{"compound": "(001) surface of hydroxylated monoclinic HfO2, 7.6 bridging OH groups per nm², following adsorption of 3.8 HF per nm²", "system": "1.05 nm² slab cell", "method": "r²SCAN+rVV10", "HOMO level of the slab relative to vacuum [eV]": -7.29, "lowest unoccupied state of the slab, referenced to the vacuum level [eV]": -2.58}
{"compound": "Ru(0001), with a quarter layer of O in hcp hollows (2×2)", "system": "surface Ru atom (bonded to 9 Ru, and to O of the adsorbate; 1.1 Å below the adsorbate-free surface's top heavy atom; one of 2 alike) beside adsorbed atomic O, coverage 0.99 per nm²", "method": "RPBE ΔSCF on r²SCAN+rVV10 geometries", "remark": "a bond of the surface opens", "binding energy of the Ru 3d5/2 photoemission line (zero at the Fermi level, calibrated using one measured line) [eV]": 280.07, "ΔBE(Ru 3d5/2) vs. the substrate peak [eV]": 0.07}
{"compound": "Al3Sc(111) slab with one H atom substituted at the Sc site 0.2 Å below its Al/Sc-terminated surface", "system": "H sits at the side of the vacancy, whose formation is included", "method": "rev-vdW-DF2", "vertical position of H above the clean surface's outermost atoms [Å]": 0.82, "off-site relaxation distance of hydrogen [Å]": 2.17, "nearest H–Al separation [Å]": 1.80, "q_Bader(H) [e]": -0.82, "largest shift in a host atom's position [Å]": 0.16}
{"compound": "a-InGaZnO4 (cooling rate 270 K/ps)", "system": "interstitial H (charge 0; as H on metal; nearest metals Zn at 1.8 Å, Ga at 2.0 Å, Zn at 2.7 Å, In at 3.1 Å and Ga at 3.1 Å)", "method": "r2SCAN", "remark": "not checked against measurements; a learned potential made the glass; the structure isn't a minimum in HSE06; this form is never the stable one in HSE06", "standard deviation of the complete electron paramagnetic resonance line shape from hyperfine coupling to indium, gallium and hydrogen nuclei [mT]": 19.3, "standard deviation σ of the entire In, Ga and H hyperfine pattern in ESR after removing the nucleus with the largest contribution [mT]": 7.6, "normalized participation ratio of the spin density (~170-atom cell)": 0.033}
{"compound": "bare TiC(100) vs. amorphous HfO2 (6.7 OH nm⁻²)", "system": "initial uptake of MoO2Cl2 with no inhibitor, 10 Pa precursor partial pressure", "method": "transition-state theory on rev-vdW-DF2//r²SCAN+rVV10 (no better than guessing on published processes)", "remark": "this method missed its lab check on sticking probabilities; first steps on ideal surfaces, not a film's selectivity; one patch of a glass that a learned potential made; this approach missed its lab check on selectivity; uptake on TiC(100) may be too high", "decades of uptake selectivity, TiC(100) over HfO2, at 250 °C": 0.0, "decades of uptake selectivity, TiC(100) over HfO2, at 400 °C": 0.1}
{"compound": "gas-phase reaction Te(iBu)2 → TeH(iBu) + Me2C=CH2", "method": "ωB97M(2)//PBE0-D3(BJ)", "remark": "not checked against measurements", "heat of reaction at 298 K (ΔH, negative if exothermic) [kJ mol⁻¹]": 82.7}
{"compound": "reaction of the F⁻ anion with the silicon nitride model compound Si(NH2)2F-NHSiH3 to break the Si–N bond under aqueous conditions", "system": "1 M etchant, 3 more waters treated explicitly, associative channel", "method": "DLPNO-CCSD(T)/CBS//B3LYP-D4 plus ωB97M-V/SMD solvation", "remark": "this method missed its lab check", "Gibbs free energy of the reactant complex relative to the separated reactants at 25 °C [kJ mol⁻¹]": 26.8, "Gibbs free energy of the first transition state (Si-O bond formation and H transfer) relative to the separated reactants at 25 °C [kJ mol⁻¹]": 79.0, "relative Gibbs energy of intermediate 1 (adduct, 25 °C, separated reactants = 0) [kJ mol⁻¹]": 56.0, "free energy at 25 °C of the second activated complex (2 hydrogen transfers) relative to the sum of the individual reactant free energies [kJ mol⁻¹]": 72.7, "Gibbs free energy of the second intermediate (adduct) relative to the separated reactants at 25 °C [kJ mol⁻¹]": 2.2, "Gibbs energy of the third activated complex (Si-F bond forming) minus the summed Gibbs energies of the individual reactants at 25 °C [kJ mol⁻¹]": 71.2}
{"compound": "Nb3B3C", "space_group": "Cmcm", "system": "r2SCAN-optimized geometry with lattice parameters c < a < b", "method": "r²SCAN + Boltzmann transport with a constant mean free path", "remark": "not checked against measurements", "transverse orbital magnetoresistance Δρ/ρ at Bλ = 100 T nm (averaged over three axes) [%]": 4.2, "transverse orbital magnetoresistance Δρ/ρ at Bλ = 1000 T nm (averaged over three axes) [%]": 93, "ordinary (orbital) longitudinal magnetoresistance averaged over three axes at a field–mean-free-path product of 100 T nm [%]": 2.1, "ordinary (orbital) longitudinal magnetoresistance averaged over three axes at a field–mean-free-path product of 1000 T nm [%]": 24}
{"compound": "a single Cu adatom on Ti(0001)", "method": "r²SCAN+rVV10", "remark": "this method missed its lab check on barriers", "E_d (hopping, easiest direction) [eV]": 0.023}
{"compound": "gaseous RuCpH(CO)2", "system": "name: dicarbonyl(cyclopentadienyl)hydridoruthenium", "method": "r²SCAN-D4//ωB97X-D3(BJ)", "remark": "not checked against measurements; the ion is at best metastable", "first VDE of the corresponding monoanion [eV]": 1.15}
{"compound": "diamond cubic Si", "system": "Zn_{Si}-Cu_{i} complex, charge 0, spin 1/2, about Cs symmetry, nucleus: Si with 4 Si at 2.35 to 2.36 Å, 3.86 Å from the atom with the most spin, mean of 2 alike", "method": "HSE06", "remark": "the isotropic part lacks core polarization", "weakest principal silicon-29 hyperfine coupling [MHz]": -6.04, "²⁹Si A-tensor principal component of second-largest magnitude [MHz]": -6.15, "largest-magnitude principal value of the ²⁹Si hyperfine tensor [MHz]": -17.6}
{"compound": "Rh5Si3", "space_group": "Pbam", "method": "optB88-vdW//rev-vdW-DF2", "ΔE_f [eV per atom]": -0.7}
{"compound": "Al(CH3CH(CH2)CH3)2(CH2CHCH2) adsorbed on Al/Ir-terminated IrAl(110)", "method": "rev-vdW-DF2", "remark": "a pose with a barely broken bond is lower; some starts fell apart, so it may be short-lived", "longest C–H bond in the adsorbed species [Å]": 1.18}
{"compound": "amorphous InGaZnO_x (In/Ga/Zn molar ratio 4/1/1)", "system": "O atom (neighbours Ga at 1.90 Å (which has 5 O), In at 2.01 Å (5 O), In at 2.07 Å (6 O)), non-defective cell, melt-quench realization 3", "method": "r²SCAN ΔSCF", "remark": "not checked against measurements; a learned potential made the glass", "ΔBE(O 1s) relative to the O mean in the defect-free film [eV]": 0.20}
{"compound": "Cu", "space_group": "Fm-3m", "system": "Ir on Cu's site at the intrinsic stacking fault on (111)", "method": "r2SCAN", "remark": "this method missed its lab check", "change in fault energy per 1% of sites, estimated for a dilute random solid solution [mJ/m²]": 0.6}
{"compound": "Mo((CH3)3CN)(N(CH3)2) adsorbed on Si-terminated Mo5Si3(110)", "method": "rev-vdW-DF2", "remark": "a ligand is bound by another atom than usual", "d_min(Mo–Si), adsorbate Mo to surface Si [Å]": 2.35, "shortest adsorbate-surface Mo-Mo bond length [Å]": 2.63, "d_min(N–Mo), adsorbate N to surface Mo [Å]": 2.12, "longest C–C bond in the adsorbed species [Å]": 1.54, "adsorbate Mo–N bond length [Å]": 2.16, "longest C–N bond in the adsorbed species [Å]": 1.50}
{"compound": "Ru at the Σ5 (310)[001] symmetric tilt grain boundary in bcc Mo", "system": "one solute atom per 0.78 nm²", "method": "r2SCAN", "remark": "this method missed its lab check", "E_seg at the most favorable segregation site, relative to a substitutional site in bulk Mo (negative if bound) [eV]": -0.68}
{"compound": "InMe3 adsorbed on bare rutile TiO2(110)", "system": "coverage 0.87 per nm², reacted: split into InC2H6 (on O) and CH3 (on O), 1 In-C bond opened", "method": "r²SCAN+rVV10", "remark": "not checked against measurements; electrons probably enter the slab's conduction band, so it's sensitive to the cell and method; depends on the slab's thickness; other products may be lower", "reactive adsorption energy from the gas (negative if exothermic) [eV]": -1.52}
{"compound": "gallium zinc oxide (amorphous, 5 Ga per 1 Zn)", "system": "O atom (bonded to 2 Ga and 1 Zn; 2.06 Å from the defect) at an O vacancy holding two H (charge +2; as one H on metal and a hydroxyl; the missing O was bonded to 3 Ga; nearest metals Ga at 1.8 Å, Ga at 1.9 Å, Ga at 2.2 Å, Ga at 3.4 Å and Ga at 3.7 Å)", "method": "HSE06 on r²SCAN geometries", "remark": "such values missed their lab check; a learned potential made the glass", "¹⁷O quadrupole coupling C_Q (eQV_zz/h) [MHz]": -3.90}
{"compound": "La2C2Cl", "space_group": "C2/c", "system": "crystal structure from r²SCAN, cell edges b, c, a in order of increasing length", "method": "HSE06", "mean Fermi velocity v_F [×10⁵ m/s]": 8.40}
{"compound": "gas-phase electron-impact dissociative ionization SiS + e⁻ → Si⁺ + S + 2e⁻", "method": "ωB97M-V//ωB97X-D3(BJ)", "remark": "not checked against measurements", "thermochemical threshold at 0 K [eV]": 14.28}
{"compound": "BaTiO3 perovskite", "system": "(001) film at +1% biaxial strain, space group Amm2, pseudocubic axes a ≤ b, single domain at 0 K and fixed strain", "method": "LDA", "remark": "the same calculation in r2SCAN+rVV10 missed its lab check; functionals disagree over twofold along one direction; the cell is polar, so this may be a frozen ferroelectric's response", "lowest principal value of the static dielectric constant κ": 34.7, "intermediate principal static dielectric constant": 58.1, "largest principal static dielectric constant": 311}
{"compound": "the aqueous cleavage of the Si-O bond of Si(OH)3-OSi(OSiH3)3 (a cluster model of SiO2) by HF", "system": "3 further explicit waters, etchant at 1 mol/L, associative path", "method": "ωB97M-V/SMD//B3LYP-D4", "remark": "this method missed its lab check", "Gibbs free energy of the reactant complex relative to the separated reactants at 25 °C [kJ mol⁻¹]": 24.2, "ΔG‡(TS1) relative to separated reactants (Si–F formation + 3 H transfers, 25 °C) [kJ mol⁻¹]": 59.5, "relative Gibbs energy of intermediate 1 (adduct, 25 °C, separated reactants = 0) [kJ mol⁻¹]": 9.9, "Gibbs free energy of the second intermediate (adduct) relative to the separated reactants at 25 °C [kJ mol⁻¹]": 29.0, "G(TS3, Si-O breaking + H transfer) − G(separated reactants) at 25 °C [kJ mol⁻¹]": 41.0, "product-complex free energy at 25 °C, referenced to the free reactants [kJ mol⁻¹]": 15.8}
{"compound": "thermal ALD Rh on Rh(211), pulse sequence [RhCl(CO)2]2 → O2 → H2", "system": "doses: 10 Pa for 2 s then 100 Pa for 10 s then 100 Pa for 10 s, with 5 s purges", "method": "a mean-field microkinetic model on RPBE//rev-vdW-DF2 (worse than guessing on published processes)", "remark": "this model missed its lab check; every site acts as a step edge in the model; the model has no sink for the precursor's carbon, so any that stays limits growth; no sign that the precursor is stable", "upper temperature limit of the ALD window (scanned from 50 to 400 °C) [°C]": 175}
{"compound": "CaCdGe", "space_group": "P-62m", "system": "cell and coordinates from the r²SCAN meta-GGA", "method": "LAK + Boltzmann transport with a constant relaxation time", "remark": "the same calculation in r2SCAN missed its lab check on Hall coefficients for a constant mean free path; its Fermi surface is small, so slight doping could change this greatly; a component's sign depends on the scattering that is assumed", "low-field ordinary Hall constant at 295 K for a field applied along the a direction (positive if hole-like) [×10⁻¹⁰ m³/C]": 192, "initial slope dρ_H/dB of the ordinary Hall resistivity at 295 K for B ∥ c (negative if electron-like) [×10⁻¹⁰ m³/C]": -385, "direction-averaged initial slope dρ_H/dB of the ordinary Hall resistivity at 295 K (negative if electron-like) [×10⁻¹⁰ m³/C]": -0.459}
{"compound": "dissociation of adsorbed CH3NH into adsorbed CH2NH and H on Mo/N-terminated β-Mo2N(001)", "method": "optB88-vdW//rev-vdW-DF2", "remark": "not checked against measurements", "energy of reaction with all species adsorbed separately [eV]": -0.28}
{"compound": "β-Si3N4(0001) surface with 6.0 NH2 and 6.0 NH groups per nm²", "system": "Xe atom (no bond to the surface) of reacted XeF2 (split into Xe (with no bond to the surface), F (with no bond to the surface) and F (on Si)), adsorption density 0.67 nm⁻²", "method": "r²SCAN+rVV10", "remark": "other products may be lower", "z coordinate relative to the highest non-hydrogen atom of the slab without adsorbate [Å]": 2.9}
{"compound": "loss of NH2 from TiCl(NH2)2 to give TiCl(NH2) in the gas phase", "method": "CCSD(T)//ωB97X-D3(BJ)", "remark": "not checked against measurements", "dissociation energy at 0 K [eV]": 4.19}
{"compound": "RP-structured Sr2TiO4", "system": "I4/mmm symmetry, relaxed to zero stress, a ≤ b along the ideal RP parent axes", "method": "LDA", "remark": "not checked against measurements", "average inter-octahedral bond angle at the shared anions [°]": 180.0}
{"compound": "zinc blende CdTe", "space_group": "F-43m", "system": "H_{i} center, charge state -1, C_2v symmetry", "method": "PBEsol at r²SCAN's lattice", "mean H–Cd distance over 2 neighbors of the defect H atom in a 64-site cell with one k-point [Å]": 1.948}
{"compound": "a free-standing (101) film of 8 cation layers cut from polar orthorhombic (Pca21) Hf0.5Zr0.5O2", "system": "polar axis c, Hf and Zr in alternate planes, with 4 H2O taken up on each face per 37 Å² cell", "method": "r²SCAN+rVV10", "remark": "not checked against measurements", "total energy of the corresponding bulk phase relative to the bulk m-phase (P21/c) [meV per cation]": 38.7}
{"compound": "hydroxylated α-Al2O3(0001), with 15.3 bridging OH per nm²", "system": "reaction O-H* + AlMe2(OiPr) → O-AlMe(OiPr)* + CH4 (first ligand exchange), 1.37 nm² cell", "method": "transition-state theory on ωB97M-V//r²SCAN+rVV10", "remark": "r2SCAN+rVV10 missed its lab check on barriers", "log k (base 10, s⁻¹) referenced to the adsorbed state, T = 100 °C": 1.3, "log k (base 10, s⁻¹) referenced to the adsorbed state, T = 200 °C": 3.6, "log k (base 10, s⁻¹) referenced to the adsorbed state, T = 300 °C": 5.2, "log k (base 10, s⁻¹) referenced to the adsorbed state, T = 400 °C": 6.2}